Computed values

CO adsorbed on bare amorphous InGaZnO4, coverage 0.86 per nm², intact by r2SCAN+rVV10 (remark: one small patch, and a learned potential made the glass; a bond of the surface opens) → shortest bond from adsorbate C to surface Ga 2.03 Å, shortest bond from adsorbate C to surface O 1.34 Å, largest change in C-O bond length on adsorption 0.071 Å
TMA on the clean GaN(10$\bar{1}$0) surface, intact molecule, surface coverage 1.01 nm^-2 by r2SCAN+rVV10 (remark: partly dissociated, with a bond stretched by over 18%; at best metastable, as a reacted form is lower in r2SCAN+rVV10) → shortest bond from adsorbate C to surface Ga 2.00 Å, shortest bond from adsorbate Al to surface N 1.89 Å, largest change in Al-C bond length on adsorption 0.512 Å, largest change in C-H bond length on adsorption 0.011 Å